DFT results

Task: estimate the LAK on r²SCAN geometries result for an In atom (bonded to 6 O; to 5 O without the defect; 3.84 Å from the defect) at an O vacancy holding two H (charge 0; as two H on metals; the missing O was bonded to 2 In and 1 Ga; nearest metals Ga at 1.8 Å, In at 2.3 Å, Zn at 2.8 Å, In at 2.9 Å and Zn at 3.5 Å) in amorphous InGaZnO4 (cooled at 270 K/ps) (remark: such values missed their lab check, which had only other elements; a learned potential made the glass; includes a lasting rearrangement of the glass).
Answer: indium-115 quadrupolar coupling C_Q 194 MHz

Q: What does r2SCAN meta-GGA give for an In atom (bonded to 6 O at 2.08 to 2.41 Å) in amorphous In-Ga-Zn-O (In:Ga:Zn = 2:1:1) (defect-free, quenched sample 2) (remark: such values missed their lab check, which had only other elements; a learned potential made the glass)?
A: The indium-115 quadrupolar coupling C_Q is -246 MHz and the electric field gradient asymmetry parameter is 0.74.